Calculated properties

Formula  Symmetry  System  Functional  Remark  Calculated band-gap energy [eV]  observed
TiSi2O6  C222  -  DFT-LDA  -  4.07  -
Zn2CdMgO4  P3m1  -  DFT (PBEsol)  -  0.27  -
delta′-NbN  P63/mmc  +3% biaxial strain in the (0001) plane, other dimensions held  rSCAN  -  0.00  unstrained NbN (phase not stated): band gap = 0 eV (a metal, no gap)
scandium nitride  Fm-3m  fixed InN cell  AM05+SOC  doubtful: the gap is so narrow that the bands may be crossed or inverted  0.06  unstrained ScN (Fm-3m): band gap = 0.9 eV